Calculated properties

When the initial uptake of bis(cyclopentadienyl)ruthenium after the inhibitor trimethoxy(propyl)silane (100 Pa; a full layer wherever it stays) on clean Ru(0001) compared with amorphous SiO2 with an OH density of 4.1 nm⁻² (precursor pressure at the surface 10 Pa) is calculated with transition-state theory on rev-vdW-DF2//r2SCAN+rVV10 (no better than guessing on published processes) (remark: this method missed its lab check on sticking probabilities; first steps on ideal surfaces, not a film's selectivity; one patch of a glass that a learned potential made; the slab has a lower form; this approach missed its lab check on selectivity; uptake on Ru(0001) may be too high), the orders of magnitude by which uptake on Ru(0001) is faster than on SiO2 at 150 °C is 8.4, the orders of magnitude by which uptake on Ru(0001) is faster than on SiO2 at 250 °C is 5.9 and the orders of magnitude by which uptake on Ru(0001) is faster than on SiO2 at 350 °C is 4.2.